First-principles data

## CuBiOCl2 [Cmcm]
MACE-MPA-0+D3(BJ) (machine-learned potential) results
lowest zone-centre optic mode frequency (negative when imaginary): -124.2 cm-1

## manganese oxide (MnO) [P42/mmc, no. 131]
PBEsol results
remark: not the ground state
lowest zone-centre optic mode frequency (negative when imaginary): 204.0 cm-1

## GaInSSe [P-6m2, no. 187]
SevenNet-l3i5+D3(BJ) (machine-learned potential) results
lowest zone-centre optic mode frequency (negative when imaginary): 15.97 cm-1

## hexagonal BN, biaxially strained by +0.75% in the (0001) plane
GFN1-xTB (tight binding) results
lowest zone-centre optic mode frequency (negative when imaginary): 18.91 cm-1

## L12 Sn3La, uniaxial strain ∥ [001]: +2.25%, transverse dimensions constant
LDA results
lowest zone-centre optic mode frequency (negative when imaginary): 42.78 cm-1

## CuLaOTe [P4/nmm, no. 129]
PET-OMAD-S+D3(BJ) (machine-learned potential) results
remark: doubtful: it relaxed to a cell whose proportions differ from the given one's by over 8%
lowest zone-centre optic mode frequency (negative when imaginary): 14.35 cm-1

## GaIn3N3As [P3m1, no. 156], shear strain of +1.5% between the [0001] and [11-20] directions
PBEsol results
lowest zone-centre optic mode frequency (negative when imaginary): 23.53 cm-1

## intermetallic RhCu3 [Cmmm, no. 65], biaxially strained by -1.5% in the (001) plane
PBEsol results
lowest zone-centre optic mode frequency (negative when imaginary): 94.45 cm-1